Simulation summary

- LiTi4N5 (I4/m): DFT-r2SCAN mass density 4.83 g/cm^3, formation energy with respect to competing phases -1 meV/atom, cohesive energy of the solid 6.22 eV atom⁻¹, electronic density of states at the Fermi level N(E_F) 0.26 per eV per atom
- LaTa2Sb(PO4)4(SO4)2 (P1): DFT-HSE06 computed E_g^dir 4.48 eV, computed SOC-corrected band gap 4.37 eV, mass density 3.79 g/cm^3, formation energy with respect to competing phases 42 meV/atom
- ordered CdTe0.2Se0.8 (I-4m2): r2SCAN+rVV10 E_form -0.7 eV atom⁻¹
- BaPd6Ga4 (P-6m2), (11-20) surface: DFT-r2SCAN work function Φ 3.9 eV
- SrPd (010) (Cmcm): DFT-r2SCAN specific surface energy 0.5 J/m^2
- CrAl7 (Fm-3m), (211) surface: DFT-r2SCAN specific surface energy 1.2 J/m^2
- Ag8Cu8Hg7MnGe8S32 (I-4): r2SCANh atomic volume 21 Å3/atom
- Ag2CdGeTeSe3 (Cm), (010) surface: RPBE (remark: on (010), next to Ag, Cd and Se) DFT-RPBE energy of side-by-side H2 dissociation products 0.47 eV
- MgB4 (Pnma): DFT-r2SCAN mass density 2.53 g/cm^3, formation energy with respect to competing phases -7 meV/atom, cohesive energy of the solid 5.47 eV atom⁻¹; vs experimental value: density 2.495 g/cm³ (pycnometry)
- cadmium thiogallate (CdGa2S4), (211) surface plane: r2SCAN+rVV10 specific surface energy 0.7 J/m^2
- Cu4TiTe4 (I-42m): DFT-r2SCAN atomic volume 24 Å3/atom
- HoNiGe3 (Cmmm): DFT-r2SCAN mass density 8.32 g/cm^3, formation energy with respect to competing phases -14 meV/atom, electronic density of states at the Fermi level N(E_F) 0.25 per eV per atom